{"compound": "diamond-cubic Ge", "space_group": "Fd-3m", "system": "substitutional Co impurity (Co_Ge), at the measured lattice, charge -1, spin 1, about C3v symmetry, nucleus: Ge with 4 Ge at 2.44 to 2.45 Å, 6.18 Å from the atom with the most spin, mean of 6 alike", "method": "r2SCAN on HSE06 geometries", "remark": "sensitive to the k-mesh; the isotropic part lacks core polarization", "isotropic ⁷³Ge hyperfine coupling a [MHz]": -5.59, "axial ⁷³Ge hyperfine coupling b (A∥ = a + 2b) [MHz]": -0.33}
{"compound": "bulk HfF₄ crystal", "space_group": "C2/c", "system": "etch reaction HfF4(s) + 3 Htfac(g) → HfF(tfac)3(g) + 3 HF(g) (tfac = trifluoroacetylacetonate)", "method": "ωB97M-V//r2SCAN+rVV10", "remark": "only r2SCAN+rVV10 has a lab check's verdict", "overall reaction energy per atom removed [eV]": 2.04}
{"compound": "amorphous In-Ga-Zn oxide (In:Ga:Zn = 2:1:3)", "system": "O atom (bonded to 2 In and 2 Zn; 2.95 Å from the defect) at an O vacancy holding two H (charge 0; as two H on metals; the missing O was bonded to 1 Ga and 3 Zn; nearest metals Zn at 1.9 Å, Zn at 2.0 Å, Zn at 2.5 Å, Ga at 3.2 Å and Zn at 3.3 Å)", "method": "r2SCAN", "remark": "such values missed their lab check; a learned potential made the glass", "quadrupole coupling C_Q of ¹⁷O [MHz]": 2.24, "field-gradient asymmetry η": 0.48}
{"compound": "tetragonal P42/nmc Hf₀.₅Zr₀.₅O₂ with La and Mo substituting 12.5% and 6.25% of the cations, respectively", "system": "no applied stress, one SQS realization with cell contents Hf₁₃Zr₁₃La₄Mo₂O₆₄", "method": "r2SCAN", "remark": "not checked against measurements; the tetragonal cell is distorted, and is tetragonal only on average", "mean optical permittivity": 4.90}
{"compound": "rhodium (111) surface, bare before adsorption, with 5.4 × 10¹⁴ I atoms/cm² adsorbed", "system": "0.75 nm² surface cell", "method": "r2SCAN+rVV10", "remark": "r2SCAN+rVV10's magnetism here may be an artefact; this method missed its lab check on level shifts", "work function [eV]": 4.34, "change in work function from the unmodified surface [eV]": -0.90}
{"compound": "gaseous Ru(allyl)(CO)2", "system": "name: (allyl)dicarbonylruthenium", "method": "G0W0@ωB97X-D3(BJ)//ωB97X-D3(BJ)", "remark": "not checked against measurements", "binding energy of occupied level 1 (counted from the highest, with levels of like energy grouped) [eV]": 8.5, "binding energy of occupied level 2 (counted from the highest, with levels of like energy grouped) [eV]": 8.8, "binding energy of occupied level 3 (counted from the highest, with levels of like energy grouped) [eV]": 8.9, "binding energy of occupied level 4 (counted from the highest, with levels of like energy grouped) [eV]": 9.1, "binding energy of occupied level 5 (counted from the highest, with levels of like energy grouped) [eV]": 9.1, "binding energy of occupied level 6 (counted from the highest, with levels of like energy grouped) [eV]": 9.2}
{"compound": "wurtzite GaN", "space_group": "P6₃mc", "system": "Ca-Sn pair (Ca_Ga–Sn_Ga), lowest-energy structure taken separately for each charge", "method": "HSEsol", "remark": "not checked against measurements", "relaxation volume (charge 0) [Å³]": 16.7, "slope of the formation energy with tensile biaxial strain in the (001) plane (charge 0) [meV/%]": -390, "slope of the formation energy with tensile strain under uniaxial stress along [100] (charge 0, minimum over orientations) [meV/%]": -132, "slope of the formation energy with tensile strain under uniaxial stress along [100] (charge 0, maximum over orientations) [meV/%]": -130}
{"compound": "Ag transport along the coincidence interface of Cu(111) with TaN(0001) of WC type, N-terminated", "system": "4:3 coincidence cell, rotation angle 30°, TaN strained by -0.6% and -0.6%", "method": "r2SCAN", "remark": "this method missed its lab check; an idealized interface", "energy of the substitutional Ag above the most stable state of Ag there [eV]": 0.00, "energy of the pair of substitutional Ag and a vacancy on Cu sites above the most stable state of Ag there [eV]": 0.26}
{"compound": "H-covered Si(110) with one adatom bound to each topmost Si", "system": "etch step H2O2(g) → H2O (near the surface, with no covalent bond to it) + O (on the site's own Si and its neighbour Si), with the surface's Si-Si parted (the first reaction of H2O2 near the Si-Si back bond of (*Si)(*SiH)2SiF), 1.25 nm² surface cell", "method": "r2SCAN+rVV10", "change in the cell's outward dipole (with the products adsorbed, from the surface before the step) [e Å]": -0.20}
{"compound": "Si-substituted Pca2₁ Hf₀.₇₅Zr₀.₂₅O₂, 3.12% of cation sites", "system": "zero stress, one Hf₂₃Zr₈SiO₆₄ SQS supercell, coherent switching path through the t-phase", "method": "HSE06 on r2SCAN+rVV10 geometries", "remark": "not checked against measurements; the tetragonal structure is distorted", "switching barrier [meV per formula unit]": 26.9}
{"compound": "Y₃Al₅O₁₂ garnet", "system": "Al-site K (K_Al), Wyckoff 16a site, 6-fold coordinated by O, mean neighbour distance 1.92 Å", "method": "DD-RSH-CAM", "distance from the K atom to its nearest neighbour, O (charge -1) [Å]": 2.35, "displacement of the K atom from the lattice site (charge -1) [Å]": 0.08, "distance from the K atom to its nearest neighbour, O (charge -2) [Å]": 2.37, "displacement of the K atom from the lattice site (charge -2) [Å]": 0.00}
{"compound": "gas-phase ligand exchange MoOCl3 + Al(N(CH3)2)3 → MoO(N(CH3)2)Cl2 + Al(N(CH3)2)2Cl", "method": "collision theory for hard spheres 5 Å across", "remark": "not checked against measurements; no saddle was found, and the real rate may be far lower; the pair may be trapped as a complex", "log10 of an upper bound on the rate constant in cm³ molecule⁻¹ s⁻¹ (100 °C, high-pressure limit)": -9.6, "log10 of an upper bound on the rate constant in cm³ molecule⁻¹ s⁻¹ (200 °C, high-pressure limit)": -9.6, "log10 of an upper bound on the rate constant in cm³ molecule⁻¹ s⁻¹ (300 °C, high-pressure limit)": -9.5, "log10 of an upper bound on the rate constant in cm³ molecule⁻¹ s⁻¹ (400 °C, high-pressure limit)": -9.5}